Task: estimate the r2SCAN meta-GGA result for AuPd2Zn in I4/mmm, tetragonal.
Answer: ρ0λ within the basal plane 14.86 10⁻¹⁶ Ω m² and ρλ figure of merit for c-axis transport 9.505 10⁻¹⁶ Ω m²

Q: What does GGA-PBEsol give for Lu2RuAgC in P4/mmm?
A: The ρ0λ within the basal plane is 20.98 10⁻¹⁶ Ω m², the ρλ figure of merit for c-axis transport is 9.501 10⁻¹⁶ Ω m², the VRH Poisson's ratio is 0.280, the polycrystalline longitudinal elastic wave velocity vl is 4.530 km s⁻¹, the transverse wave speed cT in a polycrystalline solid is 2.506 km s⁻¹ and the θD^el is 320.0 K.

Q: What does GGA-PBEsol give for Ca2CuZn3 in R-3m, rhombohedral?
A: The ρ0λ within the basal plane is 9.917 10⁻¹⁶ Ω m², the ρλ figure of merit for c-axis transport is 13.26 10⁻¹⁶ Ω m², the VRH Poisson's ratio is 0.281, the polycrystalline longitudinal elastic wave velocity vl is 4.421 km s⁻¹, the transverse wave speed cT in a polycrystalline solid is 2.441 km s⁻¹ and the θD^el is 306.5 K.

Q: What does GGA-PBEsol give for PdInSn in P63mc?
A: The ρ0λ within the basal plane is 10.38 10⁻¹⁶ Ω m², the ρλ figure of merit for c-axis transport is 16.27 10⁻¹⁶ Ω m², the VRH Poisson's ratio is 0.387, the polycrystalline longitudinal elastic wave velocity vl is 3.419 km s⁻¹, the transverse wave speed cT in a polycrystalline solid is 1.468 km s⁻¹ and the θD^el is 176.7 K.